Simulation summary

Within DFT-PBEsol, AlBP₂ [P4̄m2, no. 115] (remark: doubtful: the cell and its end members may not have kept one structure) is found to have an enthalpy of mixing ΔH_mix from the F4̄3m end members BP and AlP of 259.9 meV/atom.